{"formula": "rhombohedral Mg2Zn2S3Se", "sg": "#160", "case": "Li_Zn (next to 4 S), 1 out of 8", "xc": "HISS", "calculated energy gap between occupied and unoccupied states [eV]": 0.000}
{"formula": "tetragonal In4AlAs4Sb", "sg": "#119", "case": "neutral Al_As (next to 4 In), periodic cell with 30 atoms", "xc": "GGA-PBEsol", "calculated energy gap between occupied and unoccupied states [eV]": 0.000}
{"formula": "orthorhombic Mg2SiO4", "sg": "#36", "case": "Co_Mg (6-fold site), dopant: Co, 8.33%", "xc": "GGA-PBEsol", "calculated energy gap between occupied and unoccupied states [eV]": 0.346}
{"formula": "trigonal V2CrS4Se2", "sg": "#156", "case": "P_Se (site 2 of 2), 1 out of 8", "xc": "LDA", "remark": "doubtful: the moment doesn't fit the electron count, so bands are partly filled on this k-mesh", "calculated energy gap between occupied and unoccupied states [eV]": 0.000}
{"formula": "Ga2AlB2As5", "sg": "R3m", "case": "Sn substituting for Ga (site 2 of 2), 1 in 6", "xc": "LDA", "calculated energy gap between occupied and unoccupied states [eV]": 0.000}
{"formula": "orthorhombic In4PAs3", "sg": "#31", "case": "neutral V_As (site 2 of 3), periodic cell with 32 atoms", "xc": "LDA", "calculated energy gap between occupied and unoccupied states [eV]": 0.000}
{"formula": "Ta3Al2C", "sg": "P4132", "case": "Rh substituting for Al, 1 in 8", "xc": "PBEsol0", "calculated energy gap between occupied and unoccupied states [eV]": 0.027}
{"formula": "monoclinic FeAsO4", "sg": "#5", "case": "Co_Fe, 1 out of 4", "xc": "HSE", "calculated energy gap between occupied and unoccupied states [eV]": 3.361, "total spin moment per cell [Bohr magnetons]": 1, "maximum spin magnetic moment on a single atom [Bohr magnetons]": 4.167}
{"formula": "monoclinic In3Al3PAs5", "sg": "#6", "case": "Si_Al (next to 3 As and 1 P), 1 out of 6", "xc": "HSE", "calculated energy gap between occupied and unoccupied states [eV]": 0.000}
{"formula": "monoclinic CdHg3ZnS5", "sg": "#8", "case": "neutral Hg_S (site 1 of 5), periodic cell with 30 atoms", "xc": "GGA-PBEsol", "calculated energy gap between occupied and unoccupied states [eV]": 0.000}
{"formula": "Cd2HgTe3", "sg": "P3m1", "case": "Mg substituting for Cd (site 4 of 4), 1 in 12", "xc": "GGA-PBEsol", "calculated energy gap between occupied and unoccupied states [eV]": 0.048}
{"formula": "Ag3CuO2", "sg": "R-3m", "case": "N substituting for O, 1 in 8", "xc": "optPBE-vdW", "calculated energy gap between occupied and unoccupied states [eV]": 0.000}
{"formula": "trigonal Pu2O2S", "sg": "#164", "xc": "HSE", "calculated energy gap between occupied and unoccupied states [eV]": 0.183, "maximum spin magnetic moment on a single atom [Bohr magnetons]": 4.932, "calculated largest gap near E_F [eV]": 0.253}
{"formula": "kesterite Cu2ZnGeTe4", "case": "Pt_Zn, 1 out of 4", "xc": "HSE", "calculated energy gap between occupied and unoccupied states [eV]": 0.000}
{"formula": "Ga6NP3As2", "sg": "P1", "xc": "GGA-PBEsol", "calculated energy gap between occupied and unoccupied states [eV]": 0.000}
{"formula": "monoclinic NaHgSe", "sg": "#12", "case": "neutral Na_Hg, periodic cell with 24 atoms", "xc": "HSE", "calculated energy gap between occupied and unoccupied states [eV]": 0.964, "total spin moment per cell [Bohr magnetons]": 1, "maximum spin magnetic moment on a single atom [Bohr magnetons]": 0.325}